Task: estimate the PBEsol result for a (11-20)-oriented rhombohedral CdSiP2 surface (R3m, #160) (7.8 Å thin film).
Answer: ionization energy 5.18 eV

Task: estimate the PBEsol result for a (100)-oriented tetragonal Cd2ZnS2Se surface (I-4m2, #119) (6.1 Å thin film).
Answer: ionization energy 5.61 eV

Task: estimate the MS2 result for a (010)-oriented orthorhombic GeSiO4 surface (Cmmm, #65) (15.3 Å thin film).
Answer: ionization energy 7.89 eV

Q: What does revPBE give for a sheet of HfS2?
A: The ionization energy is 6.27 eV.